Calculated properties

r²SCAN run on Cu2NiSiS4 (Fmm2) finished: one-dimensional r.m.s. amplitude of vibration of copper atoms at 298 K = 0.113 angstrom, one-dimensional r.m.s. amplitude of vibration of nickel atoms at 298 K = 0.098 angstrom, one-dimensional r.m.s. amplitude of vibration of silicon atoms at 298 K = 0.083 angstrom, one-dimensional r.m.s. amplitude of vibration of sulfur atoms at 298 K = 0.088 angstrom
r²SCAN run on NiSi2P3 (Imm2) finished: one-dimensional r.m.s. amplitude of vibration of nickel atoms at 298 K = 0.082 angstrom, one-dimensional r.m.s. amplitude of vibration of silicon atoms at 298 K = 0.077 angstrom, one-dimensional r.m.s. amplitude of vibration of phosphorus atoms at 298 K = 0.077 angstrom
r2SCAN+U run on BaSr2CoO5 (I4/mcm) finished: one-dimensional r.m.s. amplitude of vibration of barium atoms at 298 K = 0.088 angstrom, one-dimensional r.m.s. amplitude of vibration of strontium atoms at 298 K = 0.081 angstrom, one-dimensional r.m.s. amplitude of vibration of cobalt atoms at 298 K = 0.070 angstrom, one-dimensional r.m.s. amplitude of vibration of oxygen atoms at 298 K = 0.107 angstrom
r2SCAN+rVV10 run on MgHgCd2S4 (I-42m) finished: one-dimensional r.m.s. amplitude of vibration of magnesium atoms at 298 K = 0.123 angstrom, one-dimensional r.m.s. amplitude of vibration of mercury atoms at 298 K = 0.162 angstrom, one-dimensional r.m.s. amplitude of vibration of cadmium atoms at 298 K = 0.136 angstrom, one-dimensional r.m.s. amplitude of vibration of sulfur atoms at 298 K = 0.120 angstrom
r²SCAN run on FrY3F10 (Fm-3m) finished: one-dimensional r.m.s. amplitude of vibration of francium atoms at 298 K = 0.091 angstrom, one-dimensional r.m.s. amplitude of vibration of yttrium atoms at 298 K = 0.069 angstrom, one-dimensional r.m.s. amplitude of vibration of fluorine atoms at 298 K = 0.100 angstrom
r²SCAN run on Rb3K5H8 (R-3m) finished: one-dimensional r.m.s. amplitude of vibration of rubidium atoms at 298 K = 0.165 angstrom, one-dimensional r.m.s. amplitude of vibration of potassium atoms at 298 K = 0.166 angstrom, one-dimensional r.m.s. amplitude of vibration of hydrogen atoms at 298 K = 0.209 angstrom
r2SCAN+rVV10 run on Mg2GeI6 (P-31m) finished: one-dimensional r.m.s. amplitude of vibration of magnesium atoms at 298 K = 0.148 angstrom, one-dimensional r.m.s. amplitude of vibration of germanium atoms at 298 K = 0.141 angstrom, one-dimensional r.m.s. amplitude of vibration of iodine atoms at 298 K = 0.135 angstrom
r2SCAN+rVV10 run on Ba2Mn2Sb2O (P63/mmc) finished: one-dimensional r.m.s. amplitude of vibration of barium atoms at 298 K = 0.099 angstrom, one-dimensional r.m.s. amplitude of vibration of manganese atoms at 298 K = 0.097 angstrom, one-dimensional r.m.s. amplitude of vibration of antimony atoms at 298 K = 0.095 angstrom, one-dimensional r.m.s. amplitude of vibration of oxygen atoms at 298 K = 0.100 angstrom
r2SCAN+rVV10 run on SrCaMgBi2 (Cmc21) finished: one-dimensional r.m.s. amplitude of vibration of strontium atoms at 298 K = 0.128 angstrom, one-dimensional r.m.s. amplitude of vibration of calcium atoms at 298 K = 0.113 angstrom, one-dimensional r.m.s. amplitude of vibration of magnesium atoms at 298 K = 0.118 angstrom, one-dimensional r.m.s. amplitude of vibration of bismuth atoms at 298 K = 0.107 angstrom
r²SCAN run on SrPdGa3 (Cmcm) finished: one-dimensional r.m.s. amplitude of vibration of strontium atoms at 298 K = 0.090 angstrom, one-dimensional r.m.s. amplitude of vibration of palladium atoms at 298 K = 0.092 angstrom, one-dimensional r.m.s. amplitude of vibration of gallium atoms at 298 K = 0.094 angstrom
r²SCAN run on YSc3(BO3)4 (P-1) finished: one-dimensional r.m.s. amplitude of vibration of yttrium atoms at 298 K = 0.074 angstrom, one-dimensional r.m.s. amplitude of vibration of scandium atoms at 298 K = 0.069 angstrom, one-dimensional r.m.s. amplitude of vibration of boron atoms at 298 K = 0.071 angstrom, one-dimensional r.m.s. amplitude of vibration of oxygen atoms at 298 K = 0.081 angstrom
r2SCAN+rVV10 run on GaPSe4 (I-4) finished: one-dimensional r.m.s. amplitude of vibration of gallium atoms at 298 K = 0.111 angstrom, one-dimensional r.m.s. amplitude of vibration of phosphorus atoms at 298 K = 0.102 angstrom, one-dimensional r.m.s. amplitude of vibration of selenium atoms at 298 K = 0.121 angstrom